Task: estimate the LDA result for Ge2BiSbSe5 (R3m).
Answer: average volume per atom 24.6 A^3/atom

Task: estimate the optPBE-vdW result for VMn3Sn2C2 (P3m1).
Answer: net magnetization 0.74 μB/atom

Q: What does PET-OMat-S (machine-learned potential) give for W3Te4 (P63/m) (remark: without LO-TO splitting)?
A: The highest phonon wavenumber at q = 0 (without LO–TO splitting) is 200 cm-1.

Task: estimate the HSE06 result for CaYC4 (Cmmm) (remark: without LO-TO splitting).
Answer: highest phonon wavenumber at q = 0 (without LO–TO splitting) 1863 cm-1

Q: What does PET-OMat-S (machine-learned potential) give for BaCu3O4 (Cmmm) (+1% biaxial strain in the (010) plane) (remark: without LO-TO splitting)?
A: The highest phonon wavenumber at q = 0 (without LO–TO splitting) is 521 cm-1.

Q: What does PBEsol give for Pd2AuAl3 (P4/mmm) (cell parameters taken from Pd2NiAl3)?
A: The intrinsic resistivity at 300 K is 6.4 uOhm cm.

Q: What does HSE06 give for TaAu4 (I4/mmm)?
A: The average volume per atom is 17.5 A^3/atom.

Task: estimate the LDA result for ordered Cs2Mo0.5W0.5O2S2 (C2) (remark: doubtful: it includes the strain energy of another functional's geometry).
Answer: Cs2MoO2S2–Cs2WO2S2 mixing energy (C2/c endmembers as reference) 0.054 meV atom⁻¹